Computed values

Task: estimate the r²SCAN+rVV10 with HSE06 band edges result for Ba2ZrO4(001) covered by HfRu(110) (remark: this method failed a lab check: a barrier's change between two metals on one substrate).
Answer: n-type Schottky barrier 0.488 eV and p-type Schottky barrier 4.12 eV